Simulation summary

With rev-vdW-DF2, we obtain for the band of the C-H stretch of CH3 bonded to N (mixed with the antisymmetric C-H stretch of CH3 bonded to N; the higher in wavenumber of 2 such; 2 modes per cell) at the reacting site before the step N-Hf(NH2)(NMe2)2* + NH3 → N-Hf(NH2)2(NMe2)* + HNMe2 (earlier: Hf(NMe2)4 binds at N-H and loses NMe2 as HNMe2, then NH3 replaces the grafted group's NMe2 with NH2, releasing HNMe2) on NH<sub>2</sub>/NH-terminated β-Si<sub>3</sub>N<sub>4</sub>(0001) (6.0 NH<sub>2</sub> nm⁻², 6.0 NH nm⁻²) (cell covering 1.5 square nanometres) a ⟨d⟩ of the stretching bonds of 1.101 Å.
Calculations on C on As's site next to Si on Ga's site in zinc-blende GaAs (F-43m) (charge 0, C3v symmetry, local vibrational mode: the 2nd highest of 4, 2-fold degenerate) with r2SCAN yield a ²⁸Si→³⁰Si isotope shift of the harmonic frequency for the defect's Si atom of -0.6 cm^-1 and a harmonic isotope shift ν(¹³C) − ν(¹²C) for substitution of the defect C atom of -18.6 cm^-1.
With harmonic transition-state theory on rev-vdW-DF2, we obtain for N<sub>2</sub>H<sub>4</sub>* → NH<sub>2</sub>NH* + H* on Cp-precovered Rh(211) (1.7 Cp/nm²) (1.78 nm² of surface per periodic cell) (remark: this method missed its lab check on clean surfaces' barriers; the search may have missed a lower arrangement of the layer; any barrier to entering the layer is left out) a log10 of the reactive sticking coefficient at 300 °C, neglecting site blocking by the layer of 0.0.
With ωB97M-V/SMD//B3LYP-D4, we obtain for the aqueous cleavage of the Si-O bond of Si(OH)3-OSO2OH (a cluster model of SiO2 in sulfuric acid) by HO2⁻ (keeping its O-O bond) (with 3 extra explicit water molecules and 1 M etchant, via an associative route other than the lowest route identified) (remark: this method missed its lab check) a largest free energy barrier at 25 °C measured from the reactants or any preceding minimum of 47.0 kJ/mol.
Calculations on the gas-phase dissociative ionization e⁻ + V(tBu)Cl3 → V(tBu)Cl2 + Cl⁺ + 2 e⁻ with PBE0-D3(BJ)//ωB97X-D3(BJ) (remark: not checked against measurements) yield a thermodynamic threshold energy at 0 K of 16.40 eV.
With r²SCAN ΔSCF, we obtain for an O atom (of a hydroxyl; neighbours Ga at 1.83 Å (which has 4 O); H at 0.983 Å; 0.98 Å from the defect) at interstitial H (charge -1; as a hydroxyl; nearest metals Ga at 2.3 Å, Ga at 2.5 Å, Ga at 2.6 Å, Ga at 2.7 Å and Ga at 2.7 Å) in amorphous In-Ga oxide (In:Ga = 1:5) (remark: a learned potential made the glass; metals trap two of the electrons, and in HSE06 such forms are almost never as stable as charge +1; includes a lasting rearrangement of the glass; without the cell's charged background, about 0.2 eV higher per unit of positive charge) an O 1s core-level shift (CLS) from the mean O binding energy in the pristine film of 0.27 eV.
Calculations on the reaction Si-O + CH3OH → Si-OCH3 + H-O of one molecule with one Si-O bond in a-HfSiO<sub>4</sub> (search over bonds of this kind, lowest result) with r²SCAN on r²SCAN+rVV10 geometries (remark: the same calculation in r2SCAN+rVV10 missed its lab check on reaction energies; a learned potential made the glass; the search is unsure in glasses with a metal) yield a ΔE<sub>rxn</sub> (vs. free molecule + empty glass, negative = favourable) of -0.59 eV.
Calculations on diffusion of interstitial B in WN (Pm-3m) (in 1 bar B<sub>2</sub>H<sub>6</sub> + 1 bar H<sub>2</sub>, dilute limit assumed, compound phases excluded) with PBEsol + harmonic transition-state theory on rescaled r²SCAN geometries and vibrations (remark: not checked against measurements; a lower path may have been missed; beyond the dilute limit, so only a formal value) yield a log10 permeability in atoms/(m·s) at 100 °C of -39.4, a log10 permeability in atoms/(m·s) at 400 °C of -9.3 and a log10 permeability in atoms/(m·s) at 800 °C of 4.8.
With transition-state theory on r²SCAN+rVV10, we obtain for a single tungsten adatom on copper (110) subjected to 1.5% in-plane biaxial compression (remark: not checked against measurements; the adatom is metastable, as it's lower once it enters or rearranges the surface; the adatom is partly embedded, or the surface buckles under it) a single-path hopping rate in the second most favorable direction at 25 °C of 4.9e-20 s⁻¹, a single-path hopping rate in the second most favorable direction at 100 °C of 1.4e-13 s⁻¹, a single-path hopping rate in the second most favorable direction at 250 °C of 3.1e-06 s⁻¹ and a single-path hopping rate in the second most favorable direction at 400 °C of 0.037 s⁻¹.
With HSE06, we obtain for Nb on Hf's site next to Sc on Hf's site in monoclinic HfO2 (P21/c) (charge +1, spin 1/2, about C1 symmetry, nucleus: O with 3 Hf at 2.03 to 2.16 Å, 2.83 Å from the atom with the most spin) a N<sub>p</sub>↑ − N<sub>p</sub>↓ in the atom's PAW sphere of 0.035 electrons.
With harmonic transition-state theory on RPBE//rev-vdW-DF2, we obtain for Ir(CH<sub>2</sub>CHCH<sub>2</sub>)<sub>3</sub>* → Ir(CH<sub>2</sub>CHCH<sub>2</sub>)<sub>2</sub>(CH<sub>2</sub>CCH<sub>2</sub>)* + H* on Ir(111) already carrying 1.9 × 10¹⁴ CH<sub>2</sub>CHCH<sub>2</sub>/cm² (1.61 nm² of surface per periodic cell) (remark: any barrier to entering the layer is left out; may be too fast, as any rise to the separated fragments isn't counted) a log10 of the reactive sticking coefficient at 300 °C, neglecting site blocking by the layer of -21.1.
Calculations on a ligand-exchange intermediate for Zr(CH<sub>3</sub>)<sub>2</sub>Cl<sub>2</sub>(g) + Al(CH<sub>3</sub>)<sub>3</sub>(g) → Zr(CH<sub>3</sub>)<sub>3</sub>Cl(g) + Al(CH<sub>3</sub>)<sub>2</sub>Cl(g) (on the singlet surface, new bonds made with the old ones still present) with PW6B95-D3(BJ)//ωB97X-D3(BJ) (remark: not checked against measurements) yield a relative enthalpy ΔH at 298 K (isolated reactants taken as zero) of -63.0 kJ/mol.
Calculations on a C atom (bonded to 3 F and C; one of 2 alike) of intact adsorbed hexafluoroacetylacetone (enol) on bare (-111) surface of monoclinic ZrO<sub>2</sub> (surface coverage 0.75 nm⁻²) with HSE06 ΔSCF on r²SCAN+rVV10 geometries (remark: not checked against measurements; at best metastable, as a reacted form is lower) yield a core-level shift of C 1s with respect to the C bonded to 3 F and C in gaseous hexafluoroacetylacetone, averaged over 2 such atoms of -1.66 eV.
Calculations on an ordered monolayer of the alcohol C12H26O (R-OH → RO* + H*, R = dodecyl, H* on a surface anion) on unmodified RuO<sub>2</sub> (110) surface (coverage 2.55 molecules nm⁻², 1 per surface cell) with rev-vdW-DF2 (remark: this kind of calculation missed its lab check; r2SCAN+rVV10's magnetism here may be an artefact; such changes were mostly too negative; without spin, though the layer may be magnetic) yield a work function shift ΔΦ on coating of -0.85 eV.
Calculations on a Zn atom (bonded to 4 O; 3.21 Å from the defect) at interstitial H (charge -1; as H on metal; nearest metals Zn at 1.7 Å, Zn at 1.8 Å, Zn at 2.9 Å, Zn at 2.9 Å and In at 3.1 Å) in amorphous InGaZnO_x (In/Ga/Zn molar ratio 5/1/6) with HSE06 on r²SCAN geometries (remark: such values missed their lab check; a learned potential made the glass; usually not the lowest form at this charge) yield a C_Q(⁶⁷Zn) of 23.8 MHz.
With DD-RSH-CAM, we obtain for a Nb dopant on an Al site (NbAl) in AlSb (F-43m) (remark: spin-orbit coupling matters here, and is left out; less sure for a partly filled d or f shell) a (0/−) CTL above the VBM of 1.35 eV and a (0/−) CTL below the CBM of 0.44 eV.
Calculations on a Ta dopant on an In site (TaIn) in GaInZnO<sub>4</sub> (R3m) (ordered model, q = +2, n<sub>def</sub> = 1×10²⁰ cm⁻³, without phonon-carrier scattering) with HSE06 (partly with r²SCAN force constants) + T-matrix and Boltzmann transport (remark: the same calculation in r2SCAN missed its lab check on dopants that give free carriers; the defect's scattering is probably a little low; the real, disordered material conducts heat much less well) yield a κ<sub>L</sub> ∥ c at room temperature of 15.1 W/m-K.
Calculations on a surface O atom (bonded to H and 2 La, and to C of the adsorbate; 0.3 Å above the adsorbate-free surface's top heavy atom) beside intact adsorbed acetic acid on hydroxylated h-La<sub>2</sub>O<sub>3</sub>(0001) with 10.0 OH nm⁻² (surface coverage 0.83 nm⁻²) with HSE06 ΔSCF on r²SCAN+rVV10 geometries (remark: its lab check passed, but had no case like this; one of several forms of this termination; the surface is metastable, as it has a lower form; the substrate's O line converged slowly; at best metastable, as a reacted form is lower; a bond of the surface opens; a little less sure, as it converged slowly) yield an O 1s relative binding energy (substrate line set to zero) of 4.10 eV.
Calculations on the 102 O atoms in amorphous Ga-Zn oxide (Ga:Zn = 5:1) (defect-free, quenched sample 4) with r2SCAN (remark: such values missed their lab check; a learned potential made the glass) yield an all-site mean magnitude of C_Q (e²qQ/h) for ¹⁷O of 4.76 MHz, a mean absolute value of C_Q (e²qQ/h) for ¹⁷O at the 86 sites bound to 3 metal centres of 5.09 MHz and a mean absolute value of C_Q (e²qQ/h) for ¹⁷O at the 15 sites bound to 4 metal centres of 2.93 MHz.
With optB88-vdW//rev-vdW-DF2, we obtain for the reaction Si2H6* → SiH3SiH2* + H* on Si-terminated CoSi2(111) precovered with 2.7 Me-amd per nm² (1.49 nm² cell, Me-amd: N,N'-dimethylacetamidinate) (remark: the same calculation in rev-vdW-DF2 missed its lab check on clean surfaces' barriers; the layer has a lower arrangement that the search missed) an activation energy from the adsorbed reactant of 0.98 eV and an apparent activation barrier, referenced to the gas-phase reactant of 0.07 eV.
Calculations on an ordered monolayer of the carboxylic acid C13H26O2 (R-COOH → RCOO* + H*, R = dodecyl, H* on a surface anion) on bare Ga<sub>2</sub>O<sub>3</sub>(010) in its β phase (coverage 2.91 molecules nm⁻², 2 per surface cell) with BEEF-vdW on rev-vdW-DF2 geometries (remark: this kind of calculation missed its lab check; such changes were mostly too negative) yield a work function shift ΔΦ on coating (vacuum-level step, excluding band bending) of -1.45 eV.
With r²SCAN+rVV10, we obtain for a surface Al atom (bonded to H and 7 Al; 0.2 Å above the adsorbate-free surface's top heavy atom) beside the adsorbed product of the step H2O → OH* + H* (H2O dissociates at a bond to H) on adsorbate-free Al(111) (surface coverage 0.91 nm⁻²) (remark: the product may have lower forms) a length of the Al–H bond of 1.65 Å, a smallest bonded Al–Al distance of 2.67 Å and a maximum Al–Al bond length of 3.01 Å.
With harmonic transition-state theory on r²SCAN+rVV10//rev-vdW-DF2, we obtain for the reaction Ni(tmeda)Cl2* → NiCl2* + tmeda* on Ni/Si-terminated NiSi(010) (axes b < a < c) (tmeda: tetramethylethylenediamine) (remark: the same calculation in rev-vdW-DF2 missed its lab check on barriers; the surface itself rearranges; may be bound too weakly, as this method favours another spin; it probably has a faster way to split; further bonds break past the saddle) a log10 of the forward rate coefficient in s⁻¹ at 200 °C of 3.6, a log10 of the forward rate coefficient in s⁻¹ at 300 °C of 5.6, a log10 of the forward rate coefficient in s⁻¹ at 400 °C of 7.0, a base-10 logarithm of the per-site reverse rate constant in s⁻¹ at 300 °C and unit coverages of 0.8 and a log10 γ at 300 °C, γ = reaction probability per gas-surface collision of 0.0.
Calculations on a Wulff-shaped particle of rock salt (Fm-3m) ZnO (Δμ<sub>w</sub> = -1.0 eV relative to an isolated H2O molecule at 0 K, surface and bulk energies only) with one-shot HSE06 on r²SCAN+rVV10 orbitals and geometries (remark: the same calculation in r2SCAN+rVV10 missed its lab check; rough under about 2 nm) yield an equivalent sphere diameter below which it is more stable than the wurtzite (P63mc) phase (at that phase's density) of 0.79 nm.